DFT results

| Compound | Space group | Method | Volume in a learned potential, at its own relaxed structure [Å³ per atom] | Formation energy in a learned potential, at its own relaxed structures [eV per atom] | Energy above rivals in a learned potential, at its own relaxed structures [meV per atom] |
|---|---|---|---|---|---|
| Li2P2Ta | P-3m1, No. 164 | the learned potential PET-MAD, at its own relaxed structure and not DFT's | 15.53 | -0.727 | 121 |
| ScTe4Th2 | C2/m, No. 12 | the learned potential PET-MAD, at its own relaxed structure and not DFT's | 33.72 | -1.372 | 50 |
| AuRuTi2 | P4/mmm, No. 123 | the learned potential PET-MAD, at its own relaxed structure and not DFT's | 15.87 | -0.566 | 91 |
| NaLi2Ge2 | R-3m | the learned potential PET-MAD, at its own relaxed structure and not DFT's | 21.39 | -0.235 | 79 |
| AuGa2Li | Fm-3m, No. 225 | the learned potential PET-MAD, at its own relaxed structure and not DFT's | 15.65 | -0.313 | 73 |
| Au4Cs | P6_3/mmc, No. 194 | the learned potential PET-MAD, at its own relaxed structure and not DFT's | 35.07 | -0.247 | 6 |
| Rh3Si4Ta3W2 | Pm, No. 6 | the learned potential PET-MAD, at its own relaxed structure and not DFT's | 14.64 | -0.631 | 70 |
| PtSrY8 | P-6m2, No. 187 | the learned potential PET-MAD, at its own relaxed structure and not DFT's | 33.32 | -0.171 | 136 |
| RhSi2 | Fm-3m, No. 225 | the learned potential PET-MAD, at its own relaxed structure and not DFT's | 15.05 | -0.494 | 82 |
| Na2PdPt | P-6m2, No. 187 | the learned potential PET-MAD, at its own relaxed structure and not DFT's | 16.82 | -0.146 | 87 |
| NaY4C2H | R-3m | the learned potential PET-MAD, at its own relaxed structure and not DFT's | 21.69 | -0.427 | 34 |
| LiAcBi2Te | P4/nmm | the learned potential PET-MAD, at its own relaxed structure and not DFT's | 31.14 | -0.983 | 36 |